Simulation summary

a near-interface O vacancy in Al2O3/4H-SiC(0001) (0.5 Å into the amorphous Al2O3 from interface 2, the C face, (000-1), of 4H-SiC against Al2O3, at a site bonded to 1 Al + 1 C) was studied in hybrid DFT (HSE06) (remark: one site in one model; a metastable level; includes a wider rearrangement of the stack; the carrier is trapped on other atoms nearby; not converged with the cell's size; this method missed its lab check), where its Et − Ev (0/-1), 4H-SiC equals 1.95 eV, its 0/-1 charge-transition level with respect to the 4H-SiC CBM, positive below it equals 1.19 eV, its ε(0/-1) − E_VBM, a-Al2O3 equals 4.34 eV, its depth of the (0/-1) defect level below the conduction band edge of amorphous Al2O3 equals 1.09 eV, its Et − Ev (-1/-2), 4H-SiC equals 1.18 eV and its -1/-2 charge-transition level with respect to the 4H-SiC CBM, positive below it equals 1.96 eV.
Within B2GP-PLYP-D3(BJ)//ωB97X-D3(BJ), the gas-phase electron-impact dissociative ionization SF4Cl + e⁻ → SF3Cl⁺ (weakly bound complex) + F + 2e⁻ (remark: not checked against measurements) is found to have a 0 K thermochemical limit for the reaction of 12.11 eV.
Within rev-vdW-DF2, the reaction Al(acac)(CH3)2* → Al(acac)(CH3)* + CH3* on Al/Sc-terminated Al3Sc(111) (acac: acetylacetonate) (remark: this method missed its lab check) is found to have an activation energy (Ea) relative to the adsorbed reactant state of 0.91 eV and a transition-state level on the energy profile, with the gas-phase reactant as zero of -0.60 eV.
Within DFT (r2SCAN), zinc blende GaN with B on 4.17% of the cation sites (stress-free, one quasi-random Ga46B2N48 cell) (remark: not checked against measurements) is found to have a relative energy (wurtzite phase = 0) of 11.2 meV per formula unit.
A surface O atom (bonded to Si, and to B of the adsorbate; level with the adsorbate-free surface's top heavy atom) beside reacted BCl3 (split into BCl2 (on O) and Cl (on Si)) on amorphous SiO2 surface at a coverage of 4.1 F atoms per nm² (coverage 0.69 × 10¹⁴ cm⁻²) was studied in r2SCAN on r2SCAN+rVV10 geometries (remark: one small patch, and a learned potential made the glass; the surface is metastable, as it has a lower form; other products may be lower), where its O Bader charge (ground state) equals -1.59 e and its QTAIM charge of O in the presence of the core hole, including the hole's charge equals -0.89 e.
solid SnCl2 (chain structure, space group Pnma, 4 formula units per primitive cell) was studied in rev-vdW-DF2 (remark: the crystal's vibrations may need more k-points), where its lowest zone-center optical phonon frequency equals 18 cm-1.
the gas-phase reaction Si(vinyl)Cl3 → SiCl3 + vinyl was studied in a collision-limit estimate on ωB97M-V//PBE0-D3(BJ) (remark: not checked against measurements), where its log10 of an upper bound on the high-pressure rate constant in s⁻¹ at 200 °C equals -27.7, its log10 of an upper bound on the high-pressure rate constant in s⁻¹ at 300 °C equals -19.5 and its log10 of an upper bound on the high-pressure rate constant in s⁻¹ at 400 °C equals -13.7.
Within r2SCAN on r2SCAN+rVV10 geometries, a surface O atom (bonded to 2 H and In; donating an H bond to O; 0.2 Å above the adsorbate-free surface's top heavy atom) beside reacted H2S (split into SH (on Zn) and H (on O)) on amorphous InGaZnO4 with 6.9 OH per nm² (coverage 0.86 per nm²) (remark: one small patch, and a learned potential made the glass; the surface is metastable, as it has a lower form; other products may be lower) is found to have an O Bader charge (ground state) of -1.36 e and a QTAIM charge of O in the presence of the core hole, including the hole's charge of -0.90 e.
The nitrogen-nitrogen pair (N_{O}–N_{O}) in alpha-alumina (space group R-3c, no. 167) (charge -1, spin 1/2, about C1 symmetry, nucleus: O with 4 Al at 1.86 to 1.99 Å, 2.74 Å from the atom with the most spin) was studied in r2SCAN on HSE06 geometries, where its nuclear quadrupole coupling constant of ¹⁷O equals 2.28 MHz and its Voronoi atomic spin population ρ equals 0.025 electrons.
Within ωB97M-V//ωB97X-D3(BJ), the electron-impact fragmentation of LaCl3(PH3) gas into the cation LaCl2(PH3)⁺ and the atomic anion Cl⁻ (remark: not checked against measurements) is found to have a 0 K thermochemical limit for the reaction of 7.22 eV.
An O atom (bonded to 4 In at 2.12 to 2.26 Å) in amorphous In-Ga-Zn oxide (In:Ga:Zn = 3:1:2) (defect-free, quenched sample 7) was studied in DFT (r2SCAN) (remark: such values missed their lab check; a learned potential made the glass), where its ¹⁷O quadrupole coupling constant (C_Q) equals -1.49 MHz and its asymmetry parameter of the nuclear quadrupole interaction equals 0.36.
Within DFT (r2SCAN), an unsupported Ø 0.57 nm nanowire with [111] axial orientation, made of Cu (copper) (space group Fm-3m, no. 225) (14 atoms/cell) is found to have a proportion of bulk bonds up to 3.03 Å long missing from the unrelaxed as-cut structure of 43 % and a fraction of undercoordinated atoms in the ideal bulk-cut structure of 100 %.